| Crystal | Space group | Theory | Remark | Result |
|---|---|---|---|---|
| Cu₂SiO₄ | I4̄2d | WC | - | density of states within about 0.4 eV of the Fermi level 0.854 states/eV per atom; spin polarisation near the Fermi level -20.93 %; largest spin moment on one atom 0.303 μB |
| SrGeNb₂O₈ | C2/m | DFT (r2SCAN) | - | volume 15 Å³/atom |
| K₂AcAlSe₄ (potassium actinium aluminum selenide) | P2/m | DFT (PBEsol) | doubtful | static dielectric constant 30 |
| intermetallic Mo₃Rh₅ | Amm2 | hybrid DFT (HSE06) | doubtful: the average over energy may be far from the value at the Fermi level itself, and can even change the other way | density of states within about 0.2 eV of the Fermi level 0.499 states/eV per atom |
| Ag₂ZnSiSe₂S₂ | C2 | r2SCAN+D3(BJ)-ATM | - | highest zone-centre vibration of the computed cell 492.3 cm⁻¹ |
| Ba₂Sr₂Bi₂O (barium strontium bismuth oxide) | I4/mmm | vdW-DF3-opt1 | - | hole mass (harmonic mean over directions) 0.200 m_e; shear modulus (Hill average) 22.24 GPa; Young's modulus (Hill average) 56.09 GPa; elastic constant C11 81.72 GPa; elastic constant C12 16.40 GPa; elastic constant C13 23.73 GPa |
| V3C2 | R-3c | BLYP | - | volume 11 Å³/atom |
| VRhGe (vanadium rhodium germanide) | F4̄3m | DFT (PBEsol) | doubtful | mean electronic relative permittivity 32.20; long-wavelength refractive index (mean over directions) 5.674 |
| intermetallic Mg₂ScSn | P4/mmm | r2SCAN+SOC | - | formation energy -0.4 eV/atom |
| Pt4Ag | I4/m | LDA (VWN) | - | density of states within about 0.2 eV of the Fermi level 1.231 states/eV per atom |
| Na2YBiSe4 | P2/m | DFT (LDA) | - | volume 25 Å³/atom |
| ordered Ga₀.₈Al₀.₂As | I4̄ | DFT (PBEsol) | - | bulk modulus 70 GPa |
| CaPS₃ | R3̄ | DFT (LDA) | - | hole mass (harmonic mean over directions) 1.188 m_e; shear modulus (Hill average) 16.80 GPa; Young's modulus (Hill average) 42.75 GPa; elastic constant C11 85.34 GPa; elastic constant C12 32.86 GPa; elastic constant C13 13.39 GPa |
| Mn7Ir | I4/mmm | AM05 | - | density of states within about 0.2 eV of the Fermi level 2.253 states/eV per atom; spin polarisation near the Fermi level 10.63 %; largest spin moment on one atom 2.825 μB |
| Mn₂FeSi (manganese iron silicide) | F4̄3m | DFT (r2SCAN) | not the ground state; doubtful: the run may have ended in a false, metastable or unconverged electronic or spin state | volume 12 Å³/atom |
| intermetallic TiAu₄ | I4/m | r2SCAN+rVV10 | - | density of states within about 0.2 eV of the Fermi level 0.642 states/eV per atom |